Calculated properties

crystal	symmetry	system	functional	remark	substitution energy E_sub [eV]
Ca2LaFeO6	R-3, no. 148	substitutional Co impurity at the Fe site (Co_{Fe}), 1/4 substitution	HSE06	not the ground state; doubtful: it includes the strain energy of another functional's geometry	1.85
Al6As5Sb	P-4m2, no. 115	substitutional P impurity at the As site (P_{As}) (site 3 of 3), 1/20 substitution	LDA	doubtful: it includes the strain energy of another functional's geometry	-0.20